Calculated properties

Compound & Symmetry & Theory & Density of states within about 0.4 eV of the Fermi energy [states/eV per atom] \\
\hline
NiGa3 & P42/mnm, #136 & DFT (PBEsol) & 0.425 \\